Computed values

compound  symmetry  functional  mean distance from La to its 16 nearest neighbours [Å]
strontium lanthanum copper silicide SrLaCu4Si4  Cmmm  PBEsol  3.183